DFT results

formula & symmetry & system & functional & result \\
\hline
MoWO6 & P4/mmm & +1.5% biaxial strain in the (001) plane & PET-OMat-S (machine-learned potential) & average volume per atom 14.5 Å³/atom \\
orthorhombic Na2MgSe2 & Ibam & +1.2% [001] uniaxial strain & DFT-PBEsol & unit cell dimension a 7.009 Å; b lattice parameter 11.29 Å; c 6.377 Å; volumetric mass density 3.004 g/cc; mean distance to the closest neighbouring atom 2.684 Å; smallest first-neighbour distance of selenium 2.570 Å \\